Simulation summary

Co₃Ni₂Rh₂ intermetallic (C2/m)
functional: r²SCAN
mean Bader atomic volume of cobalt: 10.5 Å^3
mean Bader atomic volume of nickel: 10.7 Å^3
mean Bader atomic volume of rhodium: 14.8 Å^3

FrHgCmSe3 (Cmcm)
functional: r2SCAN+rVV10
mean Bader atomic volume of francium: 42.0 Å^3
mean Bader atomic volume of mercury: 24.2 Å^3
⟨V_Bader⟩(Cm): 20.4 Å^3
mean Bader atomic volume of selenium: 35.9 Å^3